Simulation summary

C2 Ti1 V2, thin film exposing the (11-20) face, roughly 7 angstroms thick, using the ordered phase's crystallographic axes, outermost titanium atoms replaced by zirconium
functional: HSE06
remark: doubtful
work function: 3.3 eV

Cu4 Sc1 Zr3 (110) surface in P4/mmm, 6.8 Å slab
functional: r2SCAN
work function: 3.7 eV

Cu4 Pd5 W1 (110) surface in P4/mmm, 7.9 Å slab
functional: HISS
work function: 4.8 eV

As1 Nb1 Se5, Ti_Nb defect in a sheet, 1/4 substitution
functional: HSE06
remark: doubtful
work function: 4.8 eV

Co3 Fe2 (10-11) surface in R-3m, 4.2 Å slab
functional: PBEsol
remark: not the ground state
work function: 4.6 eV

In2 Sr1 Y3 (110) surface in Pmc21, 9.3 Å slab
functional: HSE06
work function: 3.3 eV

BaPdAlSi2 in I-4m2, (100) surface, 8.6 Å film
functional: v2-sregTM
work function: 3.5 eV

As1 Au1 Bi1 (001) surface in P213, 9.8 Å slab
functional: PBEsol+D3(BJ)
work function: 4.2 eV

Al2 Co1 Ni2 Ti1 (010) surface in Cmmm, 12.4 Å slab
functional: PBEsol
work function: 4.9 eV

Al5 Co6 Ti1 (010) surface in Cmmm, 18.1 Å slab
functional: SOGGA
work function: 4.9 eV

half-Heusler TaCoSn (110) surface in F-43m, 8.3 Å slab
functional: PBEsol
work function: 4.5 eV

tetragonal MoO2 (101) surface, 7.8 Å slab
functional: vdW-DF2
work function: 4.6 eV
expt.: MoO2 (P21/c): work function = 5.9 eV (photoemission spectroscopy)